DFT results

a-SiO<sub>2</sub> with a surface OH coverage of 4.1 per nm², bis(ethylcyclopentadienyl)ruthenium adsorbed on a full inhibitor layer of butylphosphonic acid (bound by BuPO3H2 + OH* → PC4H10O3* + H2O; 3.4 per nm²), 1.45 nm² surface unit cell, gas-phase pressure of 10 Pa | transition-state theory on HSE06-D3(BJ)//r²SCAN+rVV10 (remark: not checked against measurements; one patch of a glass that a learned potential made; the slab has a lower form; with estimated vibrations) | log10 of the equilibrium fractional coverage by the intact molecule, ignoring reactions (250 °C): -8.0